Relaxed structures from a DFT study of O on C's site at the quadruple Shockley stacking fault (4,4) on (0001) in SiC (P63mc); 4H polytype

They can include metastable forms, forms that only their symmetry keeps from distorting, and reference structures, such as a clean host or a free molecule. Many lattices were held, and may come from another functional. Learned potentials proposed many of the starting structures, and made any amorphous part.

A periodic cell with the fault and a point defect at one site (143 C, 1 O and 144 Si atoms), relaxed in r2SCAN:
288
Lattice="9.2277 -5.3276 0 0 10.6552 0 0 0 30.1986" pbc="T T T"
Si 4.614 -2.637 0.007
Si 3.056 0.025 0.023
Si 6.142 0.039 0.003
Si 0 0.237 0.049
Si 4.614 2.691 0.007
Si 7.696 2.704 0.023
Si 0 5.36 -0.001
Si 3.086 5.367 0.003
Si 6.172 5.353 0.023
Si 1.532 8.032 0.023
C 7.662 -2.638 1.853
C 3.007 -0.031 1.924
C 6.119 -0.023 1.898
C 4.609 2.639 1.902
C 7.659 2.576 1.913
C 1.566 2.69 1.853
C 0 5.303 1.893
C 3.109 5.304 1.898
C 6.221 5.297 1.924
C 1.568 7.903 1.913
C 4.619 7.966 1.902
Si 0 1.764 2.295
O 0 10.011 2.322
Si 4.594 -0.919 2.533
Si 7.677 -0.898 2.513
Si 6.123 1.725 2.533
Si 3.056 1.763 2.522
Si 1.551 4.43 2.513
Si 4.634 4.408 2.533
Si 0 7.054 2.533
Si 3.105 7.052 2.533
Si 6.172 7.09 2.522
Si 7.646 4.268 2.632
Si 1.582 9.595 2.632
C 0 1.69 4.289
C 4.612 -0.927 4.419
C 7.689 -0.925 4.398
C 3.071 1.744 4.407
C 6.142 1.732 4.422
C 1.539 4.403 4.398
C 4.616 4.4 4.419
C 0 7.064 4.418
C 3.086 7.059 4.422
C 6.156 7.071 4.407
C 7.659 4.37 4.474
C 1.568 9.698 4.474
Si 6.156 -1.811 5.04
Si 1.533 0.844 5.017
Si 4.606 0.848 5.048
Si 7.688 0.846 5.046
Si 0 3.485 4.986
Si 3.072 3.517 5.04
Si 1.54 6.174 5.046
Si 4.622 6.176 5.048
Si 7.694 6.172 5.017
Si 6.129 3.498 5.082
Si 0 8.828 5.075
Si 3.099 8.825 5.082
C 6.153 -1.809 6.933
C 1.533 0.854 6.92
C 4.609 0.852 6.94
C 7.689 0.852 6.938
C 0 3.505 6.901
C 3.075 3.519 6.933
C 1.539 6.18 6.938
C 4.619 6.179 6.94
C 7.695 6.182 6.92
C 6.143 3.511 6.96
C 0 8.84 6.954
C 3.085 8.838 6.96
Si 7.694 -0.927 7.549
Si 1.533 4.401 7.55
Si 4.619 -0.922 7.57
Si 0 1.741 7.551
Si 3.071 1.743 7.556
Si 6.149 1.737 7.571
Si 4.609 4.406 7.57
Si 7.688 4.408 7.563
Si 0 7.066 7.569
Si 3.079 7.064 7.571
Si 6.157 7.07 7.556
Si 1.54 9.735 7.563
C 7.694 -0.917 9.441
C 0 1.75 9.441
C 3.074 1.749 9.445
C 1.534 4.411 9.441
C 7.689 4.416 9.449
C 6.154 7.077 9.445
C 1.539 9.743 9.449
C 4.617 -0.914 9.453
C 6.152 1.747 9.454
C 4.611 4.414 9.453
C 0 7.076 9.452
C 3.076 7.074 9.454
Si 7.692 -2.689 10.072
Si 3.077 -0.024 10.076
Si 6.156 -0.027 10.077
Si 1.537 2.638 10.072
Si 4.612 2.638 10.076
Si 7.69 2.64 10.077
Si 0 5.301 10.074
Si 3.072 5.3 10.077
Si 6.151 5.304 10.076
Si 1.538 7.967 10.077
Si 4.616 7.965 10.076
Si 0 10.632 10.074
C 7.691 -2.68 11.96
C 3.077 -0.016 11.963
C 6.154 -0.017 11.963
C 1.538 2.648 11.96
C 4.613 2.647 11.963
C 7.69 2.648 11.963
C 0 5.311 11.962
C 3.074 5.31 11.963
C 6.151 5.312 11.963
C 1.538 7.976 11.963
C 4.615 7.974 11.963
C 0 10.64 11.961
Si 6.153 -1.791 12.589
Si 1.538 0.874 12.588
Si 4.615 0.873 12.589
Si 7.691 0.873 12.589
Si 0 3.537 12.588
Si 3.075 3.536 12.589
Si 6.152 3.537 12.589
Si 1.537 6.201 12.589
Si 4.613 6.2 12.589
Si 7.69 6.201 12.588
Si 0 8.866 12.589
Si 3.077 8.865 12.589
C 6.153 -1.782 14.475
C 1.539 0.882 14.475
C 4.615 0.882 14.475
C 7.691 0.882 14.475
C 0.001 3.545 14.475
C 3.076 3.545 14.475
C 6.152 3.546 14.475
C 1.538 6.21 14.475
C 4.614 6.209 14.475
C 7.69 6.21 14.475
C 0.001 8.874 14.475
C 3.077 8.873 14.475
Si 4.615 -0.893 15.107
Si 7.691 -0.892 15.107
Si 0.001 1.771 15.107
Si 3.077 1.771 15.107
Si 6.153 1.772 15.107
Si 1.538 4.435 15.107
Si 4.614 4.435 15.107
Si 7.69 4.436 15.107
Si 0.001 7.099 15.107
Si 3.076 7.099 15.107
Si 6.152 7.099 15.107
Si 1.539 9.763 15.107
C 6.153 -3.547 16.999
C 1.539 -0.883 16.999
C 4.615 -0.883 16.999
C 7.69 -0.883 16.999
C 0.001 1.781 16.999
C 3.076 1.78 16.999
C 6.152 1.781 16.999
C 1.539 4.444 16.999
C 4.614 4.444 16.999
C 7.69 4.444 16.999
C 0.001 7.108 16.999
C 3.077 7.108 16.999
Si 7.691 -4.434 17.624
Si 3.077 -1.77 17.624
Si 6.152 -1.77 17.624
Si 1.539 0.894 17.624
Si 4.614 0.894 17.624
Si 7.69 0.894 17.624
Si 0.001 3.558 17.624
Si 3.077 3.558 17.624
Si 6.152 3.558 17.624
Si 1.539 6.222 17.624
Si 4.615 6.222 17.624
Si 0.001 8.885 17.624
C 7.691 -4.425 19.511
C 3.077 -1.761 19.511
C 6.152 -1.761 19.511
C 1.539 0.903 19.511
C 4.614 0.903 19.51
C 7.69 0.903 19.511
C 0.001 3.567 19.511
C 3.077 3.567 19.511
C 6.153 3.567 19.511
C 1.539 6.23 19.511
C 4.616 6.231 19.51
C 0.001 8.894 19.511
Si 4.615 -2.647 20.138
Si 7.69 -2.647 20.137
Si 0.001 0.016 20.138
Si 3.076 0.016 20.138
Si 6.151 0.017 20.138
Si 1.539 2.68 20.137
Si 4.615 2.681 20.138
Si 7.69 2.68 20.138
Si 0.001 5.344 20.138
Si 3.078 5.345 20.138
Si 6.153 5.344 20.138
Si 1.539 8.008 20.138
C 4.615 -2.639 22.025
C 7.69 -2.639 22.024
C 0.001 0.024 22.025
C 3.076 0.024 22.026
C 6.15 0.026 22.024
C 1.539 2.688 22.024
C 4.614 2.689 22.025
C 7.69 2.688 22.025
C 0.001 5.353 22.024
C 3.079 5.354 22.024
C 6.154 5.352 22.026
C 1.539 8.016 22.025
Si 7.687 -0.86 22.647
Si 0.001 1.802 22.65
Si 1.542 4.467 22.647
Si 6.152 -3.526 22.651
Si 1.538 -0.863 22.653
Si 4.613 -0.862 22.653
Si 3.077 1.802 22.651
Si 6.152 1.803 22.653
Si 4.616 4.466 22.653
Si 7.691 4.465 22.653
Si 0.001 7.13 22.652
Si 3.077 7.131 22.653
C 6.151 -3.519 24.538
C 1.537 -0.855 24.539
C 4.612 -0.855 24.541
C 7.684 -0.85 24.53
C 0.001 1.812 24.536
C 3.078 1.809 24.538
C 6.152 1.813 24.541
C 1.544 4.477 24.53
C 4.617 4.473 24.541
C 7.692 4.473 24.539
C 0.001 7.14 24.539
C 3.077 7.14 24.541
Si 0.001 3.599 25.149
Si 7.689 -4.406 25.167
Si 3.072 -1.738 25.179
Si 6.15 -1.742 25.169
Si 1.54 0.921 25.167
Si 4.616 0.922 25.171
Si 7.69 0.926 25.167
Si 3.079 3.586 25.169
Si 6.157 3.59 25.179
Si 4.613 6.25 25.171
Si 1.539 6.254 25.167
Si 0.001 8.916 25.177
C 0 3.621 27.024
C 7.691 -4.396 27.057
C 3.065 -1.728 27.078
C 6.149 -1.737 27.064
C 1.538 0.931 27.057
C 4.618 0.927 27.064
C 7.689 0.936 27.058
C 3.08 3.59 27.064
C 6.163 3.6 27.078
C 1.539 6.264 27.058
C 4.61 6.255 27.064
C 0 8.923 27.074
Si 0 1.851 27.634
Si 6.15 -3.517 27.684
Si 1.521 -0.834 27.717
Si 4.61 -0.848 27.694
Si 7.689 -0.838 27.671
Si 3.078 1.811 27.684
Si 6.155 1.82 27.69
Si 1.54 4.489 27.671
Si 4.619 4.48 27.694
Si 7.708 4.494 27.717
Si 0 7.146 27.692
Si 3.074 7.148 27.69
C 0 1.92 29.469
C 6.149 -3.524 29.571
C 4.605 -0.852 29.584
C 1.502 -0.819 29.627
C 7.679 -0.827 29.556
C 3.079 1.804 29.571
C 6.155 1.822 29.575
C 1.549 4.501 29.556
C 4.623 4.475 29.584
C 7.726 4.509 29.627
C 0 7.143 29.584
C 3.073 7.149 29.575
Si 7.677 -2.598 30.161
Si 1.551 2.729 30.161
